When BaCoSi [No. 129] is calculated with r2SCAN, the shear modulus is 17 GPa and the Young's modulus is 43 GPa.
We ran r2SCAN on MgMo3Se4 [P-1] and found that its shear modulus is 34 GPa and its Young's modulus is 85 GPa.
We ran r2SCAN on CaMg<sub>9</sub>Si<sub>10</sub>As<sub>20</sub> [No. 4] and found that its shear modulus is 29 GPa and its Young's modulus is 75 GPa.
We ran r²SCAN+rVV10 on Ba5(BO3)3Br [P21] and found that its shear modulus is 19 GPa and its Young's modulus is 52 GPa.
When NaCo2O4 [P2_1/m] is calculated with r²SCAN+U+rVV10, the shear modulus is 53 GPa and the Young's modulus is 135 GPa.
We ran r2SCAN on MgHfSe3 [R-3] and found that its shear modulus is 31 GPa and its Young's modulus is 81 GPa.
We ran r²SCAN+rVV10 on Ge<sub>5</sub>NbOF<sub>15</sub> [No. 1] and found that its shear modulus is 17 GPa and its Young's modulus is 42 GPa.
When InAlP<sub>2</sub> [No. 33] is calculated with r²SCAN+rVV10, the shear modulus is 41 GPa and the Young's modulus is 105 GPa.
When Zr<sub>15</sub>WN<sub>16</sub> [No. 65] is calculated with r2SCAN, the shear modulus is 157 GPa and the Young's modulus is 393 GPa.
We ran r2SCAN on K<sub>5</sub>NaLiAl<sub>3</sub>Ge<sub>2</sub>O<sub>12</sub> [No. 1] and found that its shear modulus is 32 GPa and its Young's modulus is 83 GPa.
When B2O3 [P63/m] is calculated with r2SCAN, the shear modulus is 25 GPa and the Young's modulus is 59 GPa. Experimentally, B2O3 (amorphous) has a shear modulus of 7 GPa and a Young's modulus of 17 GPa.
We ran r²SCAN+rVV10 on Os<sub>2</sub>As<sub>3</sub>Se [No. 12] and found that its shear modulus is 120 GPa and its Young's modulus is 293 GPa.
When NaCaAu2As2 [P-3m1] is calculated with r2SCAN, the shear modulus is 21 GPa and the Young's modulus is 56 GPa.
When SbAsSeS<sub>2</sub> [No. 4] is calculated with r²SCAN+D4, the shear modulus is 13 GPa and the Young's modulus is 32 GPa.
When Nb<sub>6</sub>Si<sub>2</sub>O<sub>11</sub> [No. 12] is calculated with r2SCAN, the shear modulus is 86 GPa and the Young's modulus is 219 GPa.
When V<sub>2</sub>Ni<sub>7</sub> [No. 12] is calculated with r2SCAN, the shear modulus is 102 GPa and the Young's modulus is 268 GPa.